DFT results

bare Mo(110) surface, band of the symmetric Si-C stretch of CH3 bonded to Mo and Si (one mode per cell) at the reacting site after the step SiMe3(NMe2) → SiMe3* + NMe2*, 1.1 nm² supercell; r2SCAN+rVV10 (remark: the product may have lower forms); mean length of the stretching bonds 1.921 Å; Cartesian force constant between the bond's two atoms (along the bond) 9.9 eV/Å²
ZnInGaO₄ (space group R3m), Li at the Ga position (LiGa), ordered host, 1×10²⁰ defects per cm³ in charge state -2, excluding free-carrier scattering; HSE06 (partly with r2SCAN force constants) + T-matrix and Boltzmann transport (remark: the same calculation in r2SCAN missed its lab check on dopants that give free carriers; the real, disordered material conducts heat much less well); mean phonon-defect scattering rate from the mass change alone (1.5 THz) 0.36 ns⁻¹; mean phonon-defect scattering rate from the mass change alone (4 THz) 3.8 ns⁻¹
wurtzite ZnO (space group P6₃mc), Pt at the Zn position (PtZn), charge -1, spin 1/2, about Cs symmetry, nucleus: O with 3 Zn at 1.95 Å and 1 Pt at 2.29 Å, 2.29 Å from the atom with the most spin; DFT-HSE06; net p spin on the atom (in its PAW sphere) 0.112 electrons
Zn_6 cluster on TiN(111) with O at 100% of the next-layer N sites, unreacted with the surface; r2SCAN+rVV10 (remark: this method missed its lab check; a larger cell may hold a lower, longer shape; an idealized termination); energy of the heaped or upright form less the flat-lying form -0.07 eV
Al-for-Si substitution at the fluorite CoSi₂ Σ3 (112)[11̄0] STGB, solute coverage of one atom per 1.04 nm²; DFT-r2SCAN (remark: not checked against measurements); segregation energy from a substitutional site in bulk CoSi2 (negative if bound) (most stable site) -0.58 eV
HfO₂ (space group Pca2₁), Ti at the Hf position adjacent to F at the O position (TiHf–FO), charge -1, spin 1, on the O site with 3 Hf at a mean 2.10 Å, about C1 symmetry, nucleus: Hf with 7 O at 2.06 to 2.23 Å, 3.32 Å from the atom with the most spin; DFT-HSE06 (remark: hardly checked against measurements for such a metal; the electron may be partly the host's own; the isotropic part lacks core polarization); isotropic ¹⁷⁷Hf hyperfine coupling a 3.46 MHz; axial ¹⁷⁷Hf hyperfine coupling b (A∥ = a + 2b) -0.13 MHz
aqueous conversion of [Fe(C4H5O6)(H2O)4]⁺ (octahedral, quintet, ligand bound by 1 alcohol OH and 1 carboxyl O, protonated at alcohol O, carboxyl O and coordinated alcohol O) to [Fe(C4H5O6)(H2O)3]⁺ (octahedral, quintet, ligand bound by 1 alcohol OH and 2 carboxyl O, protonated at alcohol O, carboxyl O and coordinated alcohol O), balanced by liquid water; ligand, in any protonation state: L-tartrate; LC-ωPBE-D3(BJ)/SMD//B3LYP-D4 with no outer waters (remark: not checked against measurements); standard Gibbs energy change at 25 °C 6.3 kJ/mol
nitrogen on the oxygen site near the interface of a-Al₂O₃ on a-InGa₃Zn₂O₈, distance to interface 1 = 0.7 Å, in a-Al₂O₃, Al coordination number 3; DFT-r2SCAN (remark: one site in one model; shallow levels aren't counted; includes a wider rearrangement of the stack; a charge that is stable in HSE06 wasn't tried in r2SCAN); stable charge with the Fermi level at the VBM of amorphous InGa3Zn2O8 1 e; stable charge with the Fermi level at the CBM of amorphous InGa3Zn2O8 -1 e